Task: estimate the PBE result for the (110) surface of ordered Zr0.5Ti0.5N [P4/mmm, tetragonal] (film thickness 4.4 Å).
Answer: density of states within about 0.2 eV of the Fermi level 0.538 states/eV per atom